ZrWC₂ in Pmm2, orthorhombic, uniaxial strain ε = -1% along [001]; LDA; N(E) within ~0.2 eV of E_F 0.725 states/eV per atom; mean magnitude of the group velocity on the Fermi surface 3.101 10⁵ m/s; strain energy 1.234 meV per atom; uniaxial normal stress (compression negative) -4.010 GPa
CoNiAl₂ in Cmmm, orthorhombic, biaxially strained by +1% in the (001) plane; PBEsol; N(E) within ~0.2 eV of E_F 0.592 states/eV per atom; strain energy 1.511 meV per atom; mean in-plane stress (negative in compression) 2.329 GPa
α-titanium; PBE; N(E) within ~0.2 eV of E_F 1.081 states/eV per atom
rock-salt InN in Fm-3m; BLYP (remark: doubtful); N(E) within ~0.2 eV of E_F 0.089 states/eV per atom
TiWCo4 in F-43m; PBEsol; N(E) within ~0.2 eV of E_F 1.590 states/eV per atom; spin polarization near the Fermi level -10.17 %; maximum site-projected spin moment 0.313 μB
ordered PbSe₀.₅Te₀.₅ in R3̄m, rhombohedral, lattice parameters set to Hg₂SeTe values; PBE (remark: doubtful); N(E) within ~0.2 eV of E_F 0.010 states/eV per atom
copper gallium oxide in P3m1, trigonal; r2SCAN+D4; N(E) within ~0.2 eV of E_F 0.372 states/eV per atom; mean magnitude of the group velocity on the Fermi surface 1.138 10⁵ m/s
CsCl-type IrAl; PBEsol (remark: doubtful); N(E) within ~0.2 eV of E_F 0.268 states/eV per atom